{"formula": "trigonal SnSb4Se7", "sg": "P-3m1, No. 164", "xc": "BEEF-vdW", "C33 [GPa]": 9.91, "C44 [GPa]": 5.74, "Poisson's ratio (Voigt–Reuss–Hill average)": 0.213}
{"formula": "SrPtTeO6", "sg": "P312", "xc": "r²SCAN0", "volume [Å³ per atom]": 13.9}